Calculated properties

- Mo15Se19 in R-3c: r2SCAN bulk modulus 35 GPa
- FeSn2(CN)6 in P-3: r²SCAN+rVV10 depth of the hole polaron level 1.05 eV, self-trapping energy of the hole polaron 0.22 eV